- Fe3IrN (Pm-3m): r²SCAN+rVV10 electronic density of states near the Fermi level (within about 0.4 eV) 0.711 states/eV per atom, degree of spin polarisation around EF -60.40 %, max. atomic spin moment ms 2.777 μB
- LaYInGe (Amm2): r²SCAN+SOC electronic density of states near the Fermi level (within about 0.4 eV) 0.688 states/eV per atom
- NaAgFeBr4 (P2/m): DFT (LDA) electronic density of states near the Fermi level (within about 0.4 eV) 0.579 states/eV per atom, degree of spin polarisation around EF -99.94 %, max. atomic spin moment ms 3.458 μB
- TaNbPd4 (C2/m): WC electronic density of states near the Fermi level (within about 0.4 eV) 0.629 states/eV per atom
- Zr2Ti3WC6 (P4/mmm, No. 123): DFT-r2SCAN electronic density of states near the Fermi level (within about 0.4 eV) 0.280 states/eV per atom
- Eu3Mg2Cu2P4 (P-3m1, No. 164): DFT-PBEsol electronic density of states near the Fermi level (within about 0.4 eV) 1.867 states/eV per atom, degree of spin polarisation around EF 96.05 %, polycrystalline shear modulus in the Voigt-Reuss-Hill approximation 51.47 GPa, Young's modulus (Voigt–Reuss–Hill average) 125.1 GPa, c11 153.0 GPa, c12 44.17 GPa
- SrGa2Po4 (I422, No. 97): DFT-PBEsol electronic density of states near the Fermi level (within about 0.4 eV) 0.101 states/eV per atom, Γ-point frequency of the computational cell's topmost phonon branch 195.3 cm^-1
- TaWV2S8 (Pmm2, No. 25), +2.4% biaxial strain in the (010) plane: DFT-r2SCAN electronic density of states near the Fermi level (within about 0.4 eV) 0.282 states/eV per atom, degree of spin polarisation around EF -28.30 %, max. atomic spin moment ms 1.332 μB
- Pt3Au6ZnHg2 (Cmm2, No. 35), -2% biaxial strain in the (100) plane: DFT-r2SCAN electronic density of states near the Fermi level (within about 0.4 eV) 0.290 states/eV per atom, mean in-plane stress σ∥ (positive = tensile) -1.988 GPa
- TaTi3Co2 (Fmm2, No. 42): DFT-r2SCAN electronic density of states near the Fermi level (within about 0.4 eV) 1.205 states/eV per atom, Γ-point frequency of the computational cell's topmost phonon branch 298.4 cm^-1, excess enthalpy over a mechanical mixture of I4/mcm Ta2Co and I4/mcm Ti2Co 22.80 meV per atom
- ScCoIr2B2 (Cccm, No. 66), +2% biaxial strain in the (010) plane: GAM electronic density of states near the Fermi level (within about 0.4 eV) 0.507 states/eV per atom, strain-induced change in total energy 12.37 meV per atom, mean in-plane stress σ∥ (positive = tensile) 8.286 GPa
- Co2Ni2Ga3Hg (Fmmm, No. 69): PBEsol+SOC electronic density of states near the Fermi level (within about 0.4 eV) 0.629 states/eV per atom, max. atomic spin moment ms 0.718 μB, maximum absolute local orbital moment 0.049 μB
- WTiSe3Te (P3m1, No. 156), -4.5% biaxial strain in the (0001) plane, other dimensions held: rev-vdW-DF2 electronic density of states near the Fermi level (within about 0.4 eV) 0.428 states/eV per atom, strain-induced change in total energy 48.31 meV per atom, mean in-plane stress σ∥ (positive = tensile) -8.108 GPa
- CdSnBiSb (Cm, No. 8): DFT-HSE06 electronic density of states near the Fermi level (within about 0.4 eV) 0.214 states/eV per atom
- Y4InGa3Se2 (Pm, No. 6): MS1 electronic density of states near the Fermi level (within about 0.4 eV) 0.232 states/eV per atom
- LaAuGa (Imm2): DFT-PBEsol electronic density of states near the Fermi level (within about 0.4 eV) 0.547 states/eV per atom, polycrystalline shear modulus in the Voigt-Reuss-Hill approximation 35.92 GPa, Young's modulus (Voigt–Reuss–Hill average) 94.19 GPa, Γ-point frequency of the computational cell's topmost phonon branch 183.5 cm^-1, Drude ħω_p (rms average over x, y and z) 3.107 eV, orientation-averaged ρλ product 23.57 10⁻¹⁶ Ω m²